{"compound": "Ag2CdSnS2Se2", "space_group": "P1", "method": "PET-OMAD-S (machine-learned potential)", "G_Hill [GPa]": 13.41, "Young's modulus (Voigt–Reuss–Hill average) [GPa]": 37.04, "ω_max(Γ) of the simulation cell [cm-1]": 326.0, "Poisson's ratio (Voigt–Reuss–Hill average)": 0.381, "vL (polycrystal) [km s⁻¹]": 3.578, "aggregate shear-wave velocity VS [km s⁻¹]": 1.567}
{"compound": "Ge4Sb4S5Te5", "space_group": "P1", "system": "Cl substituting for S (site 4 of 5), 1 in 10", "method": "LDA", "calculated highest occupied to lowest unoccupied eigenvalue gap [eV]": 0.000}